Calculations on the gas-phase ion-pair formation e⁻ + Mo(allyl)(CO) → Mo(CO)⁺ + allyl⁻ + e⁻ with B2GP-PLYP-D3(BJ)//ωB97X-D3(BJ) (remark: not checked against measurements; a ground state's spin is unsure; spin-contaminated) yield a thermochemical threshold E_th(0 K) of 9.11 eV.
Calculations on TiN (titanium nitride) (space group Fm-3m, No. 225) with RPBE on rescaled r2SCAN geometries yield a formation energy from the elements of -1.51 eV/atom. When it is measured, the formation enthalpy is -1.751 eV/atom (fcc metal lattice, 298 K).
Calculations on interstitial Pt in α-quartz SiO2 (space group P3221) (charge -1, spin 1/2, about C1 symmetry, nucleus: Pt with 1 Si at 2.20 Å and 2 O at 2.34 to 2.35 Å, part of the defect and with the most spin) with HSE06 (remark: transition-metal guests' couplings missed their lab check; this charge is never the stable one; the orbital term is left out, and may be large) yield an anisotropic ¹⁹⁵Pt hyperfine coupling constant b (A∥ = a + 2b) of 94.9 MHz.
Calculations on H trapped at a vacancy in Os (space group P63/mmc) (H next to 3 Os) with r2SCAN yield a H LVM energy (lowest of 3 modes, fixed host) of 101 meV, a H vibrational energy ħω (middle of three modes, frozen host lattice) of 101 meV and a highest vibrational mode energy ħω of H (host atoms fixed) of 154 meV.
Calculations on the surface reaction CH3C(CH)CH3(ads) → CH3C(C)CH3(ads) + H(ads) on the Mo/N-terminated (001) plane of β-Mo2N with r2SCAN+rVV10//rev-vdW-DF2 (remark: the same calculation in rev-vdW-DF2 missed its lab check) yield a forward barrier E_a,fwd, referenced to the adsorbed reactant of 0.22 eV.
With r2SCAN+rVV10 on r2SCAN geometries, we obtain for an extra Ga atom in borosilicate glass with four B to 15 Si (charge +3, Fermi level at mid-gap, mean over cells' lowest sites) (remark: not checked against measurements; the glass is a bond-switching model) a formation energy with μ_Ga = E(bulk Ga) of 7.34 eV and a dissolution energy with respect to a free Ga atom of 4.31 eV.
With transition-state theory on optB88-vdW//r2SCAN+rVV10 (no better than guessing on published processes), we obtain for the initial uptake of MoO2Cl2 after the inhibitor 3-hexyne (100 Pa; a full layer wherever it stays) on Pt(111) (clean) vs. a-HfO2 (6.7 OH nm⁻²) (gas-phase precursor at a pressure of 10 Pa) (remark: r2SCAN+rVV10 missed its lab check on sticking probabilities; first steps on ideal surfaces, not a film's selectivity; one patch of a glass that a learned potential made; the limits are for a further step that takes 1 s or no time; this approach missed its lab check on selectivity; uptake on Pt(111) is rough) a lower bound on log10 of the ratio of uptake rates, Pt(111) to HfO2, at 250 °C of -29.3, a lower bound on log10 of the ratio of uptake rates, Pt(111) to HfO2, at 400 °C of -26.6, a lower bound on log10 of the ratio of uptake rates, Pt(111) to HfO2, at 550 °C of -24.8, a maximum log10 ratio of uptake rates, Pt(111) over HfO2, at 250 °C (upper bound) of -19.6, a maximum log10 ratio of uptake rates, Pt(111) over HfO2, at 400 °C (upper bound) of -16.2 and a maximum log10 ratio of uptake rates, Pt(111) over HfO2, at 550 °C (upper bound) of -13.9.
Calculations on gaseous VO2Br (name: bromodioxovanadium) with B2GP-PLYP-D3(BJ)//ωB97X-D3(BJ) (remark: not checked against measurements; the double hybrid and the other functionals disagree) yield a first VDE of the corresponding monoanion of 2.41 eV.